Compound & Symmetry & System & Method & Remark & Result \\
\hline
Ag$_4$Br$_3$I & Pm$\bar{3}$m, cubic & - & vdW-DF-cx & - & ω$_{max}$(Γ) of the simulation cell 139.9 cm^-1 \\
MgHgSe2 & P-4m2 & - & GGA-PBEsol & - & ω$_{max}$(Γ) of the simulation cell 278.0 cm^-1 \\
stannite Ag$_2$CoSnS$_4$ & - & -0.8% biaxial strain parallel to (100) & GGA-PBEsol & - & ω$_{max}$(Γ) of the simulation cell 328.6 cm^-1; highest spin magnetic moment among all atomic sites 1.900 Bohr magnetons; energy relative to the unstrained structure 0.431 meV per atom; mean in-plane stress (negative in compression) -0.408 GPa \\
MnPtF6 & R-3 & +3% uniaxial strain along [11-20], other dimensions held & HSE06 & - & ω$_{max}$(Γ) of the simulation cell 643.1 cm^-1; highest spin magnetic moment among all atomic sites 4.427 Bohr magnetons \\
ZnMg$_3$SeS$_3$ & Pmm2, orthorhombic & - & r²SCAN & - & ω$_{max}$(Γ) of the simulation cell 356.9 cm^-1 \\
Ta$_2$Nb$_4$MoW$_5$ & Cm, monoclinic & - & SevenNet-l3i5 (machine-learned potential) & - & ω$_{max}$(Γ) of the simulation cell 226.5 cm^-1; mixing enthalpy with respect to P2/m TaNb$_2$Mo$_3$ and P2/m TaNb$_2$W$_3$ 0.441 meV per atom \\
PtMn & P4/mmm, tetragonal & uniaxially strained by -0.8% along [001] & MACE-MPA-0 (machine-learned potential) & - & ω$_{max}$(Γ) of the simulation cell 227.0 cm^-1; energy relative to the unstrained structure 0.323 meV per atom; tension-positive uniaxial stress -0.821 GPa \\
HfAuGa & F$\bar{4}$3m, cubic & - & HSE06 & - & ω$_{max}$(Γ) of the simulation cell 196.2 cm^-1 \\
cubic In$_2$Ge$_2$O$_7$ & - & - & r²SCAN & - & ω$_{max}$(Γ) of the simulation cell 817.7 cm^-1 \\
MgLi$_2$SnS$_4$ & I$\bar{4}$2m, tetragonal & - & HSE06 & - & ω$_{max}$(Γ) of the simulation cell 367.6 cm^-1 \\
AlInGa2N2As2 & Pm, No. 6 & - & r²SCAN & - & ω$_{max}$(Γ) of the simulation cell 595.7 cm^-1; mixing enthalpy with respect to Pmc21 InGaNAs and Pmc21 AlGaNAs 28.77 meV per atom \\
Cs3RbBr3I & Amm2 & - & r²SCAN & - & ω$_{max}$(Γ) of the simulation cell 86.69 cm^-1; mixing enthalpy with respect to Cmmm Rb$_4$Br$_3$I and Cmmm Cs$_4$Br$_3$I 2.258 meV per atom \\
PtAlGe & F$\bar{4}$3m, cubic & - & r²SCAN & - & ω$_{max}$(Γ) of the simulation cell 272.2 cm^-1 \\
Mg2Sb3As & C2 & - & r²SCAN & - & ω$_{max}$(Γ) of the simulation cell 264.4 cm^-1; mixing enthalpy with respect to I4122 MgAs$_2$ and I4122 MgSb$_2$ 6.131 meV per atom \\
NaLi$_2$Bi & Immm, orthorhombic & - & GGA-PBEsol & doubtful: two programs disagree under PBEsol & ω$_{max}$(Γ) of the simulation cell 361.1 cm^-1 \\
SiSeS & P2/m & - & HSE06+D3 & - & ω$_{max}$(Γ) of the simulation cell 544.2 cm^-1; mixing enthalpy with respect to P$\bar{3}$m1 SiS$_2$ and P$\bar{3}$m1 SiSe$_2$ 16.12 meV per atom \\
Sb$_2$O$_2$S & Pnnm, orthorhombic & - & MACE-MPA-0 (machine-learned potential) & - & ω$_{max}$(Γ) of the simulation cell 577.9 cm^-1 \\
Mg$_2$HgZnTe$_4$ & I$\bar{4}$2m, tetragonal & - & vdW-DF2 & - & ω$_{max}$(Γ) of the simulation cell 235.5 cm^-1 \\
MnC2 & P6/mmm, #191 & constrained to the MnB2 lattice & PET-OMat-S (machine-learned potential) & - & ω$_{max}$(Γ) of the simulation cell 402.6 cm^-1 \\
Ca3VO4 & Cmmm & - & HISS & not the ground state & ω$_{max}$(Γ) of the simulation cell 535.7 cm^-1; highest spin magnetic moment among all atomic sites 2.515 Bohr magnetons \\
CsK$_2$Rb$_2$F$_5$ & C2/m, monoclinic & - & r²SCAN & - & ω$_{max}$(Γ) of the simulation cell 248.2 cm^-1; mixing enthalpy with respect to C2/m CsRb$_4$F$_5$ and C2/m CsK$_4$F$_5$ 2.918 meV per atom \\
ZnCdSSe & Cm, monoclinic & - & PET-OMat-S (machine-learned potential) & - & ω$_{max}$(Γ) of the simulation cell 280.0 cm^-1; mixing enthalpy with respect to Cm Cd$_2$SSe and Cm Zn$_2$SSe 10.11 meV per atom \\
RaSnCl$_5$F & Cm, monoclinic & - & r²SCAN & - & ω$_{max}$(Γ) of the simulation cell 493.5 cm^-1 \\
Ta2O5 & Pmmn & -2% uniaxial strain along [001] & GGA-PBEsol & - & ω$_{max}$(Γ) of the simulation cell 993.2 cm^-1; energy relative to the unstrained structure 10.19 meV per atom; tension-positive uniaxial stress -13.13 GPa \\